As2TeO6 (Cmce) by r²SCAN => onset of strong absorption (10 per μm) 3.636 eV, reflectance at 589 nm 13.51 %, refractive index at 589 nm 2.157, extinction coefficient at 589 nm 0.090, refractive index at 193 nm 2.052, extinction coefficient at 193 nm 0.770
La2AsSe (P4/mmm) by PET-OMat-S (machine-learned potential) => energy relative to the Pmmn order 4.877 meV/atom
Cs2 Si1 Zn1 (Cmcm) by HSE06 => theoretical smallest direct gap 0.968 eV, hole mass (harmonic mean over directions) 0.686 m_e
As3 B1 Ga4 Sb2 (Cm) by r²SCAN => mean electron effective mass 0.20 electron masses
Al5 As3 N7 P1 (P3m1), using the In3Al5N7P cell parameters by HSE06 => theoretical band gap 0.0 eV
Sc2AsSbO8 (Cmmm) by r²SCAN => density 5.106 g/cm³, mean distance to the nearest neighbour 1.907 Å, lattice constant a 6.503 Å, lattice constant b 6.801 Å, lattice constant c 6.097 Å, mean distance from the As site to its 6 nearest neighbours 1.866 Å
C4 Co1 Fe1 Mn2 (I-4), ε_[001] = -2.4%, uniaxial by HSE06 => net magnetic moment 0.7 μB per atom
Pd3 Se2 (R32) by HSEsol (remark: without LO-TO splitting) => highest zone-center phonon frequency 231 cm⁻¹
Cr1 Pd12 Zn3 (P4/mmm) by r²SCAN (remark: doubtful: it includes the strain energy of another functional's geometry) => formation energy -0.3 eV per atom
Cs1 Se2 Ti1 (C2/c), under biaxial strain of -3% in the (100) plane by PBEsol+DMFT => largest lasting moment of a d shell in the paramagnet 0.672 μB, largest instantaneous moment of a d shell 1.563 μB, mass enhancement of the quasiparticles 2.122
Hf3 O1 P1 (Cmcm) by HSE06 => theoretical band gap 0.0 eV
Mn1 Os1 Se2 (P-4m2) by PBEsol+DMFT => largest lasting moment of a d shell in the paramagnet 2.553 μB, largest instantaneous moment of a d shell 3.003 μB
Al7 Co3 Ni2 Pt2 (P2/m) by r²SCAN => density of states within about 0.4 eV of the Fermi level 0.287 states/eV per atom, spin polarisation near the Fermi level 2.17 %, largest spin moment on one atom 1.173 μB
Ca1 O6 Sr1 Zr2 (P4/mmm) by PBEsol => volume 14 Å³ per atom
antiperovskite Ca3SnO, ε_[111] = -0.75%, uniaxial by HSE12s => theoretical smallest direct gap 0.387 eV, energy relative to the unstrained cell 0.552 meV/atom, uniaxial stress, positive in tension -0.991 GPa
Zn2Zr3O8 (C2/m) by SevenNet-l3i5 (machine-learned potential) => volume 13 Å³ per atom
Mn1 Sb2 Ti1 (P-3m1) by PBEsol (remark: without LO-TO splitting) => highest zone-center phonon frequency 247 cm⁻¹
PbSnTe2 (P4/mmm), -0.75% biaxial strain in the (001) plane by N12-SX => theoretical band gap 0.3 eV
S2 Se4 Sn5 Te4 (P3m1) by BEEF-vdW => theoretical band gap 0.0 eV
Co1 Cu1 Ni1 W1 (F-43m), using the WRhCoCu cell parameters by PBEsol+SOC (remark: doubtful) => net magnetic moment 0.3 μB per atom
W2MoSe6 (P-6m2), +0.75% biaxial strain in the (0001) plane by GFN1-xTB (tight binding) (remark: doubtful: it relaxed to a cell whose proportions differ from the given one's by over 8%) => mean electron effective mass 1.01 electron masses
Hf6CrSn2 (P-62m) by r2SCAN+rVV10 => volume 21 Å³ per atom
Ca2SiO4 (dicalcium silicate) (P21/m) by HSE06 => theoretical smallest direct gap 6.387 eV
Au4 Cu3 Fe1 (Pmmm) by PET-OMat-S (machine-learned potential) => formation energy 0.0 eV per atom
WCr2PtC (P4/mmm), -0.5% biaxial strain in the (001) plane by r2SCAN+rVV10 => density of states within about 0.4 eV of the Fermi level 0.667 states/eV per atom, largest spin moment on one atom 1.787 μB, energy relative to the unstrained cell 1.086 meV/atom, mean in-plane stress, positive in tension -2.826 GPa
Ag1 In2 Ni1 (P3m1), at a pressure of 4 GPa by r²SCAN (remark: doubtful: the k-mesh, or the interpolation on it, may be too coarse) => density of states within about 0.2 eV of the Fermi level 0.469 states/eV per atom, mean Fermi velocity 6.207 10⁵ m/s
Cd2 Ge2 P1 Sb3 (C2), using the Zn2Ge2Sb3P cell parameters by PBEsol (remark: doubtful: the gap is so narrow that the bands may be inverted) => mean electron effective mass 0.04 electron masses
Ba1 Cu2 O2 (I41/amd), ε_[100] = -1%, uniaxial by PBEsol => mean electron effective mass 0.34 electron masses
Sr2PdGa3 (P63/mmc) by PBEsol => density of states within about 0.4 eV of the Fermi level 0.448 states/eV per atom, energy relative to the P-6m2 structure -2.25 meV/atom
Bi3 Cs1 Rb1 (Fmmm) by PBEsol => formation energy -0.3 eV per atom
LaFCl2 (R3m) by PET-MAD-S 1.6+D3(BJ) (machine-learned potential) => volume 23 Å³ per atom
Cs3 Te4 V1 (I-43m) by vdW-DF3-opt2 => hole mass (harmonic mean over directions) 0.948 m_e